First-principles data

Calculations on a Cl atom (bonded to B; accepting an H bond from N; one of 2 alike) of intact adsorbed BCl3 on aminated monoclinic HfO2(001), with 3.8 bridging NH2 and 3.8 bridging OH per nm² (coverage 0.95 per nm²) with r2SCAN ΔSCF on r2SCAN+rVV10 geometries (remark: its lab check passed, but had no case like this; the surface is metastable, as it has a lower form) yield a Cl 2p3/2 BE (vs. E_vac of the adsorbate-free surface, one-point calibration to experiment) of 203.50 eV.